Al3PAsSb (C2221) by MACE-MPA-0 (machine-learned potential) => shear modulus (Hill average) 35.92 GPa, Young's modulus (Hill average) 92.91 GPa, Poisson's ratio (Hill average) 0.293, Vickers hardness (empirical estimate) 5.424 GPa, longitudinal speed of sound in a polycrystal 5.893 km/s, transverse speed of sound in a polycrystal 3.186 km/s
Si2Sb2Te3S3 (P1) by r2SCAN+D3(BJ) => hole mass (harmonic mean over directions) 0.824 m_e, median energy of the optical transitions 3.209 eV, energy of mixing from SiSbTe3 and SiSbS3 in the R-3 structure 20.73 meV/atom
Ag₂SiTe₃(010) surface (Cmc2₁), slab thickness = 3.8 Å by r²SCAN => electron affinity 3.83 eV
SnGe₅Se₁₂ (C2) by GGA-PBEsol => mean distance from Ge to its 4 nearest neighbours 2.377 Å, mean distance from Sn to its 4 nearest neighbours 2.562 Å
Pt₈La₂P (Cm), neutral vacancy on the Pt sublattice (site 1 of 5), relative to the pure elements, supercell of 33 atoms by GGA-PBEsol => formation energy 1.66 eV
SnRhIrLaP (P4/nmm), neutral vacancy on the La sublattice, 30-atom host supercell by HSE => density of states within about 0.4 eV of the Fermi level 0.368 states/eV per atom
Mo₂C (Pnnm) by PET-MAD-S 1.6 (machine-learned potential) => formation energy -0.16 eV/atom [experiment: Mo2C (phase not stated): formation enthalpy = -10.9 kcal/mol (298 K)]
Hf3NbC4 (Cmmm), neutral C vacancy (next to 5 Hf and 1 Nb), 32-atom cell, from the pure elements by r²SCAN => formation energy 1.54 eV
Fe5Ir (P4/mmm) by PBEsol+DMFT => largest lasting moment of a d shell in the paramagnet 2.268 μB, largest instantaneous moment of a d shell 2.606 μB
D024 Pt₃Ti(0001) surface (P6₃/mmc), slab thickness = 4.5 Å by HSE (remark: doubtful: it includes the strain energy of another functional's geometry) => surface energy 1.93 J/m2
Al₄CdAs₂P₂S (Pm) by PET-OMAD-S (machine-learned potential) => shear modulus (Hill average) 34.08 GPa, Young's modulus (Hill average) 88.32 GPa, highest zone-centre vibration of the computed cell 455.4 cm⁻¹, energy of mixing from CdAl4P4S and CdAl4As4S in the R3m structure 3.385 meV/atom, Poisson's ratio (Hill average) 0.296, longitudinal speed of sound in a polycrystal 5.806 km/s
GaMg₂ (P31c), In incorporated on the Ga sublattice (site 1 of 2), on 1 of 18 sublattice sites by GGA-PBEsol (remark: doubtful: the cells may differ in a second way, such as a distortion that only some of them made, so their differences needn't come from the stated change) => lattice constant a 7.811 Å, lattice constant c 6.754 Å, change in volume per atom 0.947 %
C15 V₂Ta, Hf incorporated on the Ta sublattice, on 1 of 8 sublattice sites by r²SCAN => substitution energy 0.64 eV
Zn₄Cr, slab cut parallel to the (110) plane, parent-cubic {210} orientation, thickness of about 13 Å, with replacement of the outermost zinc by silver by r²SCAN => work function 4.13 eV
BeLiAs (P6₃mc), neutral vacancy on the As sublattice, 72-atom host supercell by N12-SX => calculated widest gap near the Fermi level 1.155 eV, net spin moment of the cell 1 μB, largest spin moment on one atom 0.142 μB
Bi₃Te₂Se (P-3m1), neutral antisite Te on the Se sublattice, relative to the pure elements, supercell of 36 atoms by PET-OMat-S (machine-learned potential) (remark: doubtful: it includes the strain energy of another functional's geometry) => formation energy 0.47 eV
Al₂ZnSe₂S₂ (P-42m) by GGA-PBEsol => hole mass (harmonic mean over directions) 0.749 m_e, shear modulus (Hill average) 29.41 GPa, Young's modulus (Hill average) 74.33 GPa, elastic constant C11 78.25 GPa, elastic constant C12 48.38 GPa, elastic constant C13 37.01 GPa
Ba2Ag3InAl4 (P-4m2), neutral Ba vacancy, 30-atom cell by HSEsol => density of states within about 0.4 eV of the Fermi level 0.471 states/eV per atom
SnGa₂AuSr(100) surface (Imm2), slab thickness = 4.4 Å by GGA-PBEsol => surface energy 0.80 J/m2
GaPd₂La(11-20) surface (R-3m), slab thickness = 13.1 Å by rev-vdW-DF2 => work function 3.85 eV
LaH₂F (P6₃mc) by DD-r2SCANH => calculated band gap 4.50 eV
RbCaCl3 (R3c), neutral Rb interstitial, 30-atom cell, from the pure elements by GGA-PBEsol => formation energy 1.71 eV
Pd2NiAg3Sn2 (Pm), Pt substituting for Pd (site 2 of 2), 1 in 8 by r2SCAN+SOC => density of states within about 0.4 eV of the Fermi level 0.460 states/eV per atom
BaH₂O₇Br₂ (C2/c), S incorporated on the Br sublattice, on 1 of 4 sublattice sites by r²SCAN => net spin moment of the cell 1 μB, largest spin moment on one atom 0.152 μB